We ran ωB97M-V//r²SCAN+rVV10 on HfCl4 adsorbed on a full inhibitor layer of aniline (bound by aniline → C6H6N* + H*; 1.4 per nm²), less one molecule per cell, on dried amorphous SiO2 with 1.4 × 10¹⁴ free OH/cm² and strained, exposed surface Si (1.45 nm² cell) (remark: not checked against measurements; one patch of a glass that a learned potential made; the slab has a lower form) and found that its non-dissociative adsorption energy (negative if bound) is -1.45 eV.